Calculated properties

Calculations on CaTiO3 (perovskite, 8 f.u. cell, 1 Nd in place of Ca, 1 Al in place of Ti) (P1, one SQS, σ_ij = 0) with DD-PBE0 on r2SCAN+rVV10 geometries (remark: not checked against measurements; 4f levels left out) yield a calculated band gap of 3.92 eV.
With HSE06, we obtain for a pair made of hafnium-site silicon and hafnium-site tantalum in polar orthorhombic HfO2 (Pca21, #29) (charge -2, spin 1/2, about C1 symmetry, nucleus: Hf with 7 O at 2.01 to 2.38 Å, 3.36 Å from the atom with the most spin) (remark: hardly checked against measurements for such a metal; the electron may be partly the host's own; the isotropic part lacks core polarization) an isotropic component of the ¹⁷⁷Hf hyperfine tensor of 7.50 MHz and a ¹⁷⁷Hf anisotropic hyperfine parameter b (A∥ = a + 2b) of 0.23 MHz.
With PBEsol on HSE06 geometries, we obtain for interstitial H (charge +1; 0.3 Å into the amorphous Al2O3 from the interface; nearest its centre are H at 0.0 Å, O at 1.0 Å and H at 2.2 Å) in a stack of overlayer of Al2O3 on (001)-oriented In0.5Ga0.5As terminated by arsenic atoms (remark: atoms' shifts narrowly missed their lab check; one small model of the interface; the alloy is an ordered stand-in; includes a wider rearrangement of the stack) a defect-induced O 1s BE shift in the initial-state approximation (one atom, 1.0 Å from the defect center) of 1.16 eV, a defect-induced Al 2p BE shift in the initial-state approximation (one atom, 2.4 Å from the defect center) of 0.44 eV, a defect-induced As 3d BE shift in the initial-state approximation (one atom, 2.4 Å from the defect center) of 0.21 eV, a defect-induced Al 2p BE shift in the initial-state approximation (one atom, 2.5 Å from the defect center) of 0.14 eV, a defect-induced In 3d BE shift in the initial-state approximation (one atom, 3.3 Å from the defect center) of 0.22 eV and a defect-induced chemical shift of the oxygen 1s binding energy (initial state, one atom, lower-valued of 2 environments at 3.3 Å from the defect centre) of 0.29 eV.
With transition-state theory with Eckart tunneling on r2SCAN-D4//ωB97X-D3(BJ), we obtain for the gas-phase proton-transfer reaction RhCl3 + H2O2 → Rh(OOH)Cl2 + HCl (remark: the same calculation in ωB97M-V missed its lab check on rates; a ground state's spin is unsure; overstated, as the saddle lies below the reactants) a log10 k_HPL at 100 °C (k in cm³/molecule/s) of -9.4, a log10 k_HPL at 200 °C (k in cm³/molecule/s) of -9.4, a log10 k_HPL at 300 °C (k in cm³/molecule/s) of -9.6 and a log10 k_HPL at 400 °C (k in cm³/molecule/s) of -10.0.
With r2SCAN+rVV10 with HSE06 band edges + a hydrogenic model with r2SCAN's band mass, we obtain for bismuth-site cadmium in rhombohedral Bi2Te3 (R-3m, #166) (under the most favourable growth conditions for the dopant, Δμ_Cd = -1.03 eV and Δμ_Bi = -0.67 eV relative to the elemental phases) (remark: not checked against measurements) a formation energy at the VBM for charge state 0 of 0.69 eV.
Calculations on aluminum-site vanadium in corundum (Al2O3) (total magnetization (μB): 1 for q = +1, 2 for q = 0) with HSE06 (remark: from an extrapolated curve; such barriers missed their lab check, and real ones can be far lower) yield a ΔE_b for hole capture, q = 0 (classical, from potential energy curves along the configuration coordinate) of 0.52 eV.
With PBEsol ΔSCF on r2SCAN+rVV10 geometries, we obtain for a surface Cu atom (bonded to 8 Cu, and to Si of the adsorbate; level with the adsorbate-free surface's top heavy atom; one of 2 alike) beside reacted Si2Cl6 (split into Cl5Si2 (on Cu) and Cl (on Cu)) on uncovered (100) face of copper (adsorption density 0.99 nm⁻²) (remark: its lab check passed, but had no case like this; other products may be lower) a binding energy of the Cu 2p3/2 photoemission line (zero at the Fermi level, calibrated using one measured line) of 932.86 eV and a XPS chemical shift of Cu 2p3/2 from the substrate component of 0.05 eV.
Calculations on a germanium vacancy in rutile GeO2 (P42/mnm, #136) (total magnetization (μB): 2 for q = 0, 1 for q = -1) with r2SCAN (remark: the same atoms are lower as another defect; the spin is unsure; such barriers missed their lab check, and real ones can be far lower) yield a classical thermal barrier for electron capture from the 1D configuration-coordinate model, starting charge state 0 of 0.10 eV, a Marcus barrier for electron capture in charge state 0 of 0.16 eV and a Marcus barrier for valence-band hole capture by the -1 charge state of 0.00 eV.